DFT results

HSE06 predicts that ZnHgSe2 (space group Cmmm, No. 65) (remark: doubtful: it includes the strain energy of another functional's geometry) has an energy relative to the composition-weighted average of HgSe and ZnSe in their P42/mnm forms of 12.97 meV atom⁻¹.